compound  space group  system  functional  remark  result
Hf₂N₂S  Immm, orthorhombic  (011) facet  r2SCAN+rVV10  -  ionization potential 5.82 eV
Y2CI2  R-3m  -  DFT-HSE06  -  theoretical E_g 1.17 eV
wurtz-kesterite Li₂ZnSnS₄  -  -  PET-MAD corrected by r2SCAN, by classical dynamics  an upper limit  log10 Li self-diffusivity (or upper limit) in MD simulations with a DFT-corrected force field at T = 600 K and 2% Li-site vacancy concentration -7.08 cm²/s; log₁₀ of the 600 K Li ionic conductivity σ (Li vacancy fraction 2%, may be an upper limit) -2.29 log₁₀ of S/cm
LaAl2  I41/amd  -  DFT-r2SCAN  -  atomic volume 25.7 Å^3/atom